formula  symmetry  case  functional  remark  principal ¹⁷O hyperfine value (smallest in size) [MHz]  principal ¹⁷O hyperfine value (middle in size) [MHz]  principal ¹⁷O hyperfine value (largest in size) [MHz]  core-polarization part of the isotropic ¹⁷O hyperfine coupling [MHz]
monoclinic zirconium(IV) oxide  #14  fluorine–chlorine complex (F_i–Cl_O), charge -1, spin 1/2, on the O site with 3 Zr at a mean 2.09 Å, about C1 symmetry, nucleus: O with 4 Zr at 2.12 to 2.27 Å, 2.12 Å from the atom with the most spin  HSE06  -  6.41  8.74  -11.3  2.99
magnesium monoxide (MgO)  #225  substitutional gallium on the magnesium site (GaMg), charge 0, spin 1/2, about Oh symmetry, nucleus: O with 5 Mg at 2.06 to 2.11 Å and 1 Ga at 2.19 Å, 2.19 Å from the atom with the most spin, mean of 6 alike  HSE06  this charge is never the stable one  -113  -113  -145  6.59
tetragonal SrTiO3  I4/mcm  Os on Ti's site, charge -1, spin 1/2, about C4h symmetry, nucleus: O with 2 Ti at 1.94 to 1.98 Å and 2 Sr at 2.67 to 2.70 Å, 4.26 Å from the atom with the most spin, mean of 4 alike  HSE06  some of the distortion may be the host's own  0.02  0.05  -1.68  0.29
hafnon (hafnium(IV) silicate)  -  hydrogen–silicon complex (H_i–Si_Hf), charge +2, spin 1/2, about C1 symmetry, nucleus: O with 1 Si at 1.61 Å and 2 Hf at 2.11 to 2.26 Å, 2.61 Å from the atom with the most spin  HSE06  -  5.08  5.20  -18.3  6.37
m-hafnium(IV) oxide  -  substitutional selenium on the oxygen site (SeO), charge +1, spin 1/2, on the O site with 3 Hf at a mean 2.08 Å, about C1 symmetry, nucleus: O with 3 Hf at 2.08 to 2.19 Å, 2.55 Å from the atom with the most spin  HSE06  this charge is never the stable one  -5.03  -5.24  -29.0  6.49
wurtzite zinc monoxide  #186  substitutional iridium on the zinc site (IrZn), charge +1, spin 1, about Cs symmetry, nucleus: O with 4 Zn at 1.96 to 1.97 Å, 5.11 Å from the atom with the most spin, mean of 2 alike  HSE06  -  -2.13  -2.17  -3.50  0.27
hafnium zirconate (HfZrO4)  #7  titanium–lanthanum complex (TiHf–LaHf), polar orthorhombic phase, Hf and Zr in alternate (001) planes, charge 0, spin 1/2, about C1 symmetry, nucleus: O with 1 Ti at 1.86 Å, 1 Zr at 2.24 Å and 1 La at 2.60 Å, 2.23 Å from the atom with the most spin  HSE06  a lower, rearranged state exists  6.89  8.65  -162  49.9
theta-aluminum(III) oxide  #12  substitutional hafnium on the aluminum site (HfAl), charge 0, spin 1/2, on the Al site with 6 O at a mean 1.93 Å, about Cs symmetry, nucleus: O with 2 Al at 1.76 to 1.81 Å and 1 Hf at 2.04 Å, 2.04 Å from the atom with the most spin, mean of 2 alike  HSE06  -  -19.4  -19.8  -44.2  4.56
cubic Y2O3  Ia-3  Fe on Y's site, charge -2, spin 3/2, on the Y site with 6 O at a mean 2.28 Å, about C1 symmetry, nucleus: O with 4 Y at 2.22 to 2.29 Å, 3.72 Å from the atom with the most spin  HSE06  -  3.04  3.06  5.10  -0.60
rutile SnO2  P42/mnm  Ag on Sn's site, charge 0, spin 1/2, about C2h symmetry, nucleus: O with 1 Ag at 2.02 Å and 2 Sn at 2.08 Å, 2.02 Å from the atom with the most spin, mean of 2 alike  HSE06  -  -13.1  -13.6  -31.0  4.41
alpha-quartz germanium(IV) oxide  #152  hydrogen–hafnium complex (H_i–Hf_Ge), charge 0, spin 1/2, about C1 symmetry, nucleus: O with 1 Ge at 1.72 Å and 1 Hf at 1.93 Å, 3.38 Å from the atom with the most spin  HSE06  this charge is never the stable one  -18.9  -19.3  -22.9  0.45
alpha-quartz silicon(IV) oxide  #154  sodium–nitrogen complex (Na_i–N_O), charge -1, spin 1/2, about C1 symmetry, nucleus: O with 2 Si at 1.63 Å, 4.08 Å from the atom with the most spin  HSE06  this charge is never the stable one  -10.3  -10.3  -12.7  0.28
beta-gallium sesquioxide  -  magnesium–indium complex (MgGa–InGa), charge +1, spin 1, on the Ga site with 6 O at a mean 2.00 Å and the Ga site with 6 O at a mean 2.00 Å, about C1 symmetry, nucleus: O with 2 Ga at 1.92 to 2.12 Å and 1 Mg at 2.15 Å, with the most spin  HSE06  -  38.5  39.5  -156  55.4
hexagonal lanthanum sesquioxide  #164  oxygen–silicon complex (O_i–Si_La), charge 0, spin 1/2, about C1 symmetry, nucleus: O with 1 O at 2.20 Å and 5 La at 2.49 to 2.84 Å, with the most spin  HSE06  this charge is never the stable one  -0.75  -0.93  -257  74.9